Computed values

According to the bands' velocities (r2SCAN, with PBEsol's spin-orbit correction), Ba2Pt3 (P-3m1) (spin-orbit: if heavy) has a plasma energy in r2SCAN, with any correction for spin-orbit coupling of 3.05 eV. According to the bands' velocities (r2SCAN, with PBEsol's spin-orbit correction), PtAlGe (No. 216) has a plasma energy in r2SCAN, with any correction for spin-orbit coupling of 6.32 eV. At the the bands' velocities (r2SCAN, with PBEsol's spin-orbit correction) level, IrHgIn3 (No. 221) shows a plasma energy in r2SCAN, with any correction for spin-orbit coupling of 2.55 eV. At the the bands' velocities (r2SCAN, with PBEsol's spin-orbit correction) level, HfZrTaW3 (No. 160) (spin-orbit: if heavy) shows a plasma energy in r2SCAN, with any correction for spin-orbit coupling of 3.81 eV. According to the bands' velocities (r2SCAN, with PBEsol's spin-orbit correction), AuGeTe (No. 31) has a plasma energy in r2SCAN, with any correction for spin-orbit coupling of 3.52 eV. According to the bands' velocities (r2SCAN, with PBEsol's spin-orbit correction), La3As2Te (No. 164) has a plasma energy in r2SCAN, with any correction for spin-orbit coupling of 2.99 eV. At the the bands' velocities (r2SCAN, with PBEsol's spin-orbit correction) level, hexagonal WC (P-6m2) shows a plasma energy in r2SCAN, with any correction for spin-orbit coupling of 2.87 eV. According to the bands' velocities (r2SCAN, with PBEsol's spin-orbit correction), cubic Laves phase HfW2 has a plasma energy in r2SCAN, with any correction for spin-orbit coupling of 4.56 eV. At the the bands' velocities (r2SCAN, with PBEsol's spin-orbit correction) level, BaHg2Sn2 (No. 12) shows a plasma energy in r2SCAN, with any correction for spin-orbit coupling of 2.21 eV. According to the bands' velocities (r2SCAN, with PBEsol's spin-orbit correction), W2Tc3Al (No. 123) has a plasma energy in r2SCAN, with any correction for spin-orbit coupling of 3.73 eV. According to the bands' velocities (r2SCAN, with PBEsol's spin-orbit correction), Sn3Te (No. 123) has a plasma energy in r2SCAN, with any correction for spin-orbit coupling of 6.36 eV. At the the bands' velocities (r2SCAN, with PBEsol's spin-orbit correction) level, Sr2PtIn3 (Cm) (spin-orbit: if heavy) shows a plasma energy in r2SCAN, with any correction for spin-orbit coupling of 3.16 eV. According to the bands' velocities (r2SCAN, with PBEsol's spin-orbit correction), AuInAl (No. 129) has a plasma energy in r2SCAN, with any correction for spin-orbit coupling of 6.71 eV. At the the bands' velocities (r2SCAN, with PBEsol's spin-orbit correction) level, HfW7 (No. 229) shows a plasma energy in r2SCAN, with any correction for spin-orbit coupling of 5.74 eV. At the the bands' velocities (r2SCAN, with PBEsol's spin-orbit correction) level, LuNi2B2C (No. 139) shows a plasma energy in r2SCAN, with any correction for spin-orbit coupling of 4.73 eV. According to the bands' velocities (r2SCAN, with PBEsol's spin-orbit correction), Th2PbC (R-3m) has a plasma energy in r2SCAN, with any correction for spin-orbit coupling of 4.13 eV.